Simulation summary

amorphous HfO2 on amorphous InGaZn4O7, O atom (bonded to 3 Hf at 2.02 to 2.38 Å and 1 Zn at 2.04 Å; 1.4 Å from the defect's centre; 3.5 Å into the amorphous HfO2 from the interface) at an O vacancy (charge +2; 3.1 Å into the amorphous HfO2 from the interface) in a stack; PBEsol ΔSCF on HSE06 geometries (remark: atoms' shifts narrowly missed their lab check; one small model of the interface; includes a wider rearrangement of the stack); O 1s binding energy shift relative to the average inside the defect-free amorphous HfO₂ 0.85 eV; O 1s binding energy shift due to initial-state effects, relative to the line averaged over the interior of the amorphous HfO₂ before the defect is introduced 0.89 eV; final-state contribution to the O 1s core-level shift relative to the mean line inside defect-free amorphous HfO₂ -0.04 eV
amorphous SiO₂ terminated with 2.1 OSiMe3 and 2.1 OH per nm², O atom (in C5H8O2; bonded to C, and to Si of the surface; accepting an H bond from O) of reacted acetylacetone (enol) (turned into C6H11O2 (with CH3 from the slab, on Si)), adsorbate coverage of 0.69 per nm²; r²SCAN ΔSCF on r²SCAN+rVV10 geometries (remark: not checked against measurements; one small patch, and a learned potential made the glass; the surface is metastable, as it has a lower form; other products may be lower); O 1s XPS chemical shift from O bound to C in gas-phase acetylacetone (Hacac) -0.59 eV; initial-state part of the O 1s shift (relative to O bonded to C in gaseous Hacac) 0.10 eV; O 1s CLS, final-state (screening) term, relative to O bonded to C in gaseous Hacac -0.69 eV
amorphous In-Zn-O with In:Zn = 1:1, O atom (of a hydroxyl; neighbours In at 2.19 Å (which has 5 O), In at 2.27 Å (6 O), In at 2.29 Å (6 O); H at 0.987 Å; 0.99 Å from the defect) at interstitial H (charge +1; as a hydroxyl; nearest metals In at 2.6 Å, In at 2.7 Å, In at 2.8 Å, Zn at 3.0 Å and In at 3.1 Å); r²SCAN ΔSCF (remark: a learned potential made the glass; without the cell's charged background, about 0.2 eV higher per unit of positive charge); core-electron binding energy shift ΔCEBE of O 1s from the O mean in the defect-free film 1.50 eV
C-type yttrium sesquioxide, pair made of a Si-for-Y substitution and a Zr-for-Y substitution, charge 0, on the Y site with 6 O at 2.25 to 2.33 Å, atom: O with 1 Zr at 2.06 Å and 2 Y at 2.18 to 2.20 Å, 2.1 Å from the defect; HSE06 ΔSCF on r²SCAN geometries (remark: such values missed their lab check); O 1s BE shift vs. pristine crystal -0.36 eV